r2SCAN+D3(BJ) run on hexagonal Re1 S1 Se1 (No. 187) finished: E_form = -0.27 eV per atom